* pristine Cu(111), reaction [C8H18O3P]* + Ru(tmm)(CO)3 → [C8H18O3P]Ru(tmm)(CO)2* + CO (Ru(tmm)(CO)3 = tricarbonyl(trimethylenemethane)ruthenium) at a full inhibitor layer of octylphosphonic acid (bound by OctPO3H2 → PC8H18O3* + ½ H2; 5.4 per nm²), less one molecule per cell,, 1.48 nm² cell, gas at 10 Pa: transition-state theory on optB88-vdW//r2SCAN+rVV10 (remark: not checked against measurements; from a constrained structure, not a true saddle; its electronic state is in doubt; the reference layer relaxed to a lower form; with estimated vibrations) Arrhenius activation energy for reaction from the adsorbed state (250 °C) 4.08 eV, log10 of the forward rate constant from the adsorbed state (s⁻¹) at 250 °C -26.7, log10 of the reactive sticking probability at 250 °C -40.3
* bare W(110), reaction W(CO)6 → W(CO)5* + CO* at a full inhibitor layer of aniline (bound by aniline → C6H6N* + ½ H2; 2.7 per nm²), less one molecule per cell,, 1.48 nm² cell, gas at 10 Pa: transition-state theory on r2SCAN+rVV10 (remark: not checked against measurements; from a constrained structure, not a true saddle; the top may be a constrained point on the way into the layer; with estimated vibrations) Arrhenius activation energy for reaction from the adsorbed state (250 °C) 0.37 eV, log10 of the frequency factor for reaction of the adsorbed molecule in s⁻¹ at 250 °C 16.4, log10 of the forward rate constant from the adsorbed state (s⁻¹) at 250 °C 12.9, log10 of the reactive sticking probability at 250 °C -1.1
* clean TiN(100), reaction Ru(cymene)(chd) → Ru(cymene)* + chd* (Ru(cymene)(chd) = (1,3-cyclohexadiene)(p-cymene)ruthenium) at a full inhibitor layer of bis(dimethylamino)dimethylsilane (bound by SiMe2(NMe2)2 → SiC4H12N* + C2H6N*; 1.1 per nm²), 1.78 nm² cell, gas at 10 Pa: transition-state theory on r2SCAN+rVV10 (remark: not checked against measurements; an unconfirmed saddle; other bonds change too; with estimated vibrations) Arrhenius activation energy for reaction from the adsorbed state (250 °C) 2.13 eV, log10 of the frequency factor for reaction of the adsorbed molecule in s⁻¹ at 250 °C 12.6, log10 of the forward rate constant from the adsorbed state (s⁻¹) at 250 °C -8.0, base-10 logarithm of the per-site forward rate in s⁻¹ at 250 °C, assuming no reverse reaction -15.7
* a-HfO₂ with 6.7 F/nm², reaction Mo(CO)6 → Mo(CO)5* + CO, 1.19 nm² cell, gas at 10 Pa: transition-state theory on r2SCAN+rVV10 (remark: this method missed its lab check on sticking probabilities; includes a rearrangement of the surface; one patch of a glass that a learned potential made; the slab has a lower form) Arrhenius activation energy for reaction from the adsorbed state (250 °C) 1.37 eV, log10 of the frequency factor for reaction of the adsorbed molecule in s⁻¹ at 250 °C 12.9, log10 of the forward rate constant from the adsorbed state (s⁻¹) at 250 °C -0.3
* amorphous SiO₂ at 4.1 OH·nm⁻² bearing the O-MoH(C₅H₅)₂* species left when Cp2MoH2 reacts with O-H* and gives off H₂, reaction MoH(C5H5)2* + H2 → MoH2(C5H5)2* + H* (with that H on an atom that held the fragment, and then MoC10H12 leaves to the gas), 1.45 nm² cell, gas at 10 Pa: transition-state theory on optB88-vdW//r2SCAN+rVV10 (remark: not checked against measurements; an approximate top, which may be no true saddle; one patch of a glass that a learned potential made; the precursor's own reaction is doubtful; the slab has a lower form) Arrhenius activation energy for reaction from the adsorbed state (250 °C) 1.22 eV, log10 of the forward rate constant from the adsorbed state (s⁻¹) at 250 °C -0.1, decadic logarithm of the reverse reaction rate constant, k in s⁻¹, at 250 °C 3.0, log10 of the reactive sticking probability at 250 °C -12.6
* pristine Ru(0001), reaction Hf(NMe2)4 → C8H23HfN4* + H* (by C-H scission; Hf(NMe2)4 = tetrakis(dimethylamido)hafnium) at a full inhibitor layer of 1-octanethiol (bound by OctSH → C8H17S* + ½ H2; 5.7 per nm²), 1.57 nm² cell, gas at 10 Pa: transition-state theory on rev-vdW-DF2//r2SCAN+rVV10 (remark: not checked against measurements; a structure isn't fully relaxed; from a constrained structure, not a true saddle; the inhibitors move aside, over an unknown barrier; with estimated vibrations) Arrhenius activation energy for reaction from the adsorbed state (250 °C) 6.18 eV, log10 of the forward rate constant from the adsorbed state (s⁻¹) at 250 °C -50.9, log10 of the reactive sticking probability at 250 °C -66.9